crystal & space group & system & functional & remark & result \\
\hline
CaFeC(101) surface & No. 129 & 12.6 Å film & DFT (r2SCAN) & - & mean distance to the nearest neighbour 2.192 Å; distance between the film's outermost nuclei 11.37 Å; shortest distance between two atoms 1.821 Å \\
La₄AuAg₂Ga(112̄0) surface & No. 166 & 7.9 Å film & DFT (r2SCAN) & - & mean distance to the nearest neighbour 3.163 Å; distance between the film's outermost nuclei 5.449 Å; shortest distance between two atoms 3.051 Å \\
LiCo₆Ge₆(101̄1) surface & No. 191 & 11.2 Å film & DFT-PBEsol & - & mean distance to the nearest neighbour 2.371 Å; distance between the film's outermost nuclei 10.15 Å; shortest distance between two atoms 2.265 Å \\
CrMn₂Ni(110) surface & No. 225 & 4.0 Å film & DFT-PBEsol & doubtful & mean distance to the nearest neighbour 2.430 Å; distance between the film's outermost nuclei 2.259 Å; shortest distance between two atoms 2.425 Å \\
Cu₂SnP₂(101̄1) surface & No. 164 & 5.9 Å film & DFT (r2SCAN) & - & mean distance to the nearest neighbour 2.346 Å; distance between the film's outermost nuclei 3.829 Å; shortest distance between two atoms 2.240 Å \\
Hf₃GaN(110) surface & No. 63 & 9.5 Å film & DFT (r2SCAN) & - & mean distance to the nearest neighbour 2.287 Å; distance between the film's outermost nuclei 8.403 Å; shortest distance between two atoms 2.057 Å \\
Cu₃Sn(101̄0) surface & No. 194 & 4.8 Å film & DFT (r2SCAN) & - & mean distance to the nearest neighbour 2.517 Å; distance between the film's outermost nuclei 3.130 Å; shortest distance between two atoms 2.464 Å \\
CrCoB(110) surface & No. 69 & 5.3 Å film & DFT (r2SCAN) & doubtful & mean distance to the nearest neighbour 2.065 Å; distance between the film's outermost nuclei 4.890 Å; shortest distance between two atoms 1.965 Å \\
PdAg₃(100) surface & No. 59 & 9.3 Å film & DFT (r2SCAN) & - & mean distance to the nearest neighbour 2.820 Å; distance between the film's outermost nuclei 7.048 Å; shortest distance between two atoms 2.799 Å \\
RuRh3Co2 & P3m1 & (11-20) surface, 7.9 Å film & DFT (r2SCAN) & - & mean distance to the nearest neighbour 2.485 Å; distance between the film's outermost nuclei 6.569 Å; shortest distance between two atoms 2.367 Å \\
ordered PtS₁.₅Se₀.₅ & No. 8 & two-dimensional (2D) nanosheet, 1 layer & HSE06+D3 & - & mean distance to the nearest neighbour 2.387 Å; height between the outermost atoms 2.614 Å; lattice constant a 3.550 Å; lattice constant b 6.150 Å \\
Sr₆Pt₂Au(112̄0) surface & No. 162 & 11.1 Å film & DFT (r2SCAN) & - & mean distance to the nearest neighbour 2.972 Å; distance between the film's outermost nuclei 9.802 Å; shortest distance between two atoms 2.897 Å \\
Ti₂V₃Si₄(100) surface & No. 14 & 12.1 Å film & DFT (r2SCAN) & - & mean distance to the nearest neighbour 2.423 Å; distance between the film's outermost nuclei 11.13 Å; shortest distance between two atoms 2.318 Å \\
perovskite SrIrO₃(100) surface & No. 62 & 11.2 Å film & DFT (r2SCAN) & - & mean distance to the nearest neighbour 2.038 Å; distance between the film's outermost nuclei 10.74 Å; shortest distance between two atoms 1.817 Å \\
MnAl₆Si₂(101̄0) surface & No. 189 & 17.7 Å film & DFT-PBEsol & - & mean distance to the nearest neighbour 2.495 Å; distance between the film's outermost nuclei 15.87 Å; shortest distance between two atoms 2.416 Å \\
Pb₃S₂Se(001) surface & No. 71 & 12.7 Å film & hybrid DFT (HSE06) & - & mean distance to the nearest neighbour 2.782 Å; distance between the film's outermost nuclei 11.02 Å; shortest distance between two atoms 2.753 Å \\
NiCd3 & Pm-3m & (111) surface, 7.1 Å film & DFT (r2SCAN) & - & mean distance to the nearest neighbour 2.800 Å; distance between the film's outermost nuclei 5.100 Å; shortest distance between two atoms 2.673 Å \\
Ti₃Mo₂Zn & - & (101) slab, about 9 Å thick ({310} on the underlying cubic axes), with Zr for the outermost Ti & DFT-PBEsol & - & mean distance to the nearest neighbour 2.613 Å; height between the outermost atoms 8.021 Å; distance from a replaced site to the nearest atom of the rest of the film 2.614 Å \\
ordered InP₀.₅As₀.₅(010) surface & No. 26 & 7.3 Å film & hybrid DFT (HSE06) & - & mean distance to the nearest neighbour 2.570 Å; distance between the film's outermost nuclei 5.511 Å; shortest distance between two atoms 2.543 Å \\
CoGa₃(100) surface & No. 136 & 6.2 Å film & DFT-PBEsol & - & mean distance to the nearest neighbour 2.366 Å; distance between the film's outermost nuclei 4.558 Å; shortest distance between two atoms 2.252 Å \\
Pd₃Ni₇(100) surface & No. 12 & 6.4 Å film & DFT-PBEsol & - & mean distance to the nearest neighbour 2.466 Å; distance between the film's outermost nuclei 5.009 Å; shortest distance between two atoms 2.407 Å \\
PbO & No. 186 & two-dimensional (2D) nanosheet, 1 layer & r2SCAN+rVV10 & - & mean distance to the nearest neighbour 2.234 Å; height between the outermost atoms 2.860 Å; lattice constant a 3.971 Å \\
Y₃ZnN(100) surface & No. 63 & 3.5 Å film & DFT (r2SCAN) & - & mean distance to the nearest neighbour 2.381 Å; distance between the film's outermost nuclei 2.450 Å; shortest distance between two atoms 2.167 Å \\
Ag₂PdF₄ & - & (010) slab, about 9 Å thick (on the ordered crystal's own axes), with Cl for the outermost F & DFT-PBEsol & - & mean distance to the nearest neighbour 2.125 Å; height between the outermost atoms 8.823 Å; distance from a replaced site to the nearest atom of the rest of the film 2.274 Å \\